tetragonal PbPtF4 (I4/mcm, #140) | HSE06 | computed band-gap energy 3.59 eV
Lu3YAc4O12 (P-1) | DD-r2SCANH with spin-orbit coupling | E_g^dir − E_g (DD-r2SCANH) 0.00 eV
trigonal Co7Se8 (P-3m1, #164) | r2SCAN (remark: the magnetic order is undecided) | site magnetic moment (max.) 2.03 μB | spontaneous magnetization 0.08 T | abs((N_↑ − N_↓)/(N_↑ + N_↓)) at E_F 11 % | energy of the lowest non-ferromagnetic order relative to the ferromagnetic state -2 meV per magnetic atom
monoclinic NaNi2AlO6 (Cm, #8), non-spin-polarized | r2SCAN+rVV10 | computed band-gap energy 1.44 eV
tetragonal Rb2CrCl2F4 (I4/mmm, #139) | r2SCAN+U | net spin moment 0.00 μB per atom
orthorhombic HgSi2H6 (Pnnm, #58) | r2SCAN+D4 | magnitude of the lattice energy 73.7 kJ mol⁻¹
CaIr3Ge2 (P6/mmm) | r2SCAN | ΔE_f -0.56 eV atom⁻¹
Sr2NiUO6 (P21/c) | r2SCAN+U | mean atomic volume 13.6 Å^3/atom
sulfamide (O2N2H4S) | PBE | computed E_g (direct) 5.34 eV
monoclinic Sr2CrSbO6 (C2/m, #12) | r2SCAN | exothermicity of the CO2 uptake reaction 1.71 eV per molecule | gravimetric CO2 uptake in the first step 9.9 %
tetragonal TiNb2 (P4/nmm, #129) | PBE | crystallographic density D_x 7.26 g/cm³ | energy above the convex hull of competing phases 32 meV/atom | cohesive energy 6.39 eV atom⁻¹ | Fermi-level density of states 1.82 per eV per atom
NbSb (P63/mmc) | r2SCAN | mean atomic volume 21.2 Å^3/atom
hexagonal CaGa2N2 (P63/mmc, #194) | HSE06, on the structure from r2SCAN, of the electrons alone | n (HSE06) 2.578 | optical birefringence from the HSE06 hybrid functional 0.083
hexagonal Au2CdBi (P-6m2, #187) | r2SCAN | bulk elastic modulus 86 GPa
CuS (P63/mmc) | PBE | crystallographic density D_x 5.31 g/cm³ | energy above the convex hull of competing phases 164 meV/atom | cohesive energy 3.33 eV atom⁻¹ | Fermi-level density of states 0.80 per eV per atom [expt.: CuS (covellite, P63/mmc): density 4.6 g/cm³]
Zr2PTe2 (R-3m) | r2SCAN | ΔE_f -1.28 eV atom⁻¹